Simulation summary

PdPtRhY (Pmmm) was studied in PBEsol, where its E_f equals -0.7 eV per atom.
CrWSi2C4 (P3m1) was studied in HSE06, where its E_f equals 0.3 eV per atom.
Hf3C2P (P-3m1) was studied in r2SCAN-L, where its E_f equals -1.2 eV per atom.
Within HSE06, Ga2NiRh3 (Cmmm) is found to have an E_f of -0.8 eV per atom.
Within PET-OMat-S (machine-learned potential), Ag3Rh (P63/mmc) is found to have an E_f of 0.2 eV per atom.
AuLuO2 (P63/mmc) was studied in r2SCAN+rVV10, where its E_f equals -2.4 eV per atom.
Within HSE06, AuMo4C2As (P-6m2) is found to have an E_f of 0.0 eV per atom.
Within HSE06, ZnMgCd4Se5Te (Cm) is found to have an E_f of -0.8 eV per atom.
AuPdPt10 (C2/m) was studied in OFR2, where its E_f equals 0.0 eV per atom.
Within PBEsol, monoclinic HfO2 is found to have an E_f of -3.6 eV per atom. In the lab, it shows a formation enthalpy of -1117.6 kJ/mol, or -3.861 eV/atom (monoclinic, 298 K, combustion calorimetry).
Ga4InAlP4Sb2 (P1) was studied in PET-OMAD-S (machine-learned potential), where its E_f equals -0.3 eV per atom.
InAsO4 (Cmcm) was studied in MS-PBEl, where its E_f equals -1.3 eV per atom. Experiment gives InAsO4 (phase not stated) a formation enthalpy of -233.8 kcal/mol (298 K).